Calculated properties

PBEsol run on CdGePAs (space group R3m), (11-20) surface, 10.2 Å film finished: average nearest-neighbour interatomic distance = 2.412 Å, z_max − z_min of the slab's atomic positions = 9.321 Å, shortest interatomic distance = 2.320 Å